Calculated properties

[DD-PBE0 on HSE06 geometries] α-Al2O3, chromium atom occupying an aluminum lattice site (CrAl), charge +2, spin 1/2, about C1 symmetry, nucleus: O with 1 Cr at 1.68 Å and 3 Al at 1.99 to 2.23 Å, 1.68 Å from the atom with the most spin: isotropic ¹⁷O hyperfine coupling a = 11.7 MHz, axial ¹⁷O hyperfine coupling b (A∥ = a + 2b) = 8.92 MHz, net spin on the atom (in its Voronoi cell) = -0.117 electrons